Calculated properties

SrAlZn2Ga (space group Imm2)
functional: r²SCAN+SOC
density of states N(E) averaged over approximately EF ± 0.2 eV: 0.313 states/eV per atom

CuAgSn (space group P4/nmm)
functional: DFT (LDA)
density of states N(E) averaged over approximately EF ± 0.2 eV: 0.379 states/eV per atom

ordered GaP0.25Sb0.75 (space group Cm), -2.4% biaxial (001) strain at constant perpendicular cell length
functional: DFT-r2SCAN
density of states N(E) averaged over approximately EF ± 0.2 eV: 0.014 states/eV per atom
energy relative to the unstrained structure: 14.22 meV per atom
mean in-plane stress σ∥ (positive = tensile): -3.784 GPa

PrAuSn (space group P63mc), on the lattice of PrAuGe
functional: DFT-r2SCAN
density of states N(E) averaged over approximately EF ± 0.2 eV: 0.945 states/eV per atom
spin polarisation near the Fermi level: 88.60 %
maximum site-projected spin moment: 2.093 Bohr magnetons

Ba2CuSi (space group R3m), on the lattice of Ba2PtSi
functional: DFT-PBEsol
density of states N(E) averaged over approximately EF ± 0.2 eV: 0.781 states/eV per atom
mean Fermi velocity ⟨vF⟩: 2.867 10⁵ m/s
unscreened plasma energy averaged over polarisation directions: 2.441 eV
ħω_p,ab: 2.620 eV
intraband plasma frequency ωp (E ∥ c): 2.037 eV
c-axis resistivity–mean free path product: 35.84 10⁻¹⁶ Ω m²

Sc2RuCd2 (space group I4/mmm)
functional: BLYP
remark: doubtful: it relaxed to a cell whose proportions differ from the given one's by over 8%
density of states N(E) averaged over approximately EF ± 0.2 eV: 0.516 states/eV per atom

Cu2Sb (space group P4/nmm)
functional: vdW-DF-cx
density of states N(E) averaged over approximately EF ± 0.2 eV: 0.289 states/eV per atom

Mo2CuGa (space group Pmmm), on the lattice of V2CuGa
functional: DFT-HSE06
density of states N(E) averaged over approximately EF ± 0.2 eV: 0.356 states/eV per atom
mean Fermi velocity ⟨vF⟩: 6.701 10⁵ m/s